Experiment gives ZnSe (F-43m) a band gap of 2.6 eV (300 K).
Task: estimate the HSE06 result for zinc selenide (ZnSe) (space group R3m, No. 160).
Answer: theoretical lowest direct band-gap energy E_dir 2.461 eV